Q: What does r2SCAN on HSE06 geometries give for an O–O defect pair (O_{C}–O_{C}) in 4H-SiC [P6_3mc] (4H polytype, charge +1, spin 1/2, on the hexagonal site of C and the hexagonal site of C, about C1 symmetry, nucleus: C with 4 Si at 1.87 to 1.89 Å, 1.87 Å from the atom with the most spin) (remark: this charge is never the stable one; in a test radical the isotropic part was over 25% off the all-electron value)?
A: The ¹³C isotropic hyperfine parameter a_iso is 41.4 MHz and the axial component b of the carbon-13 hyperfine tensor (A∥ = a + 2b) is 5.72 MHz.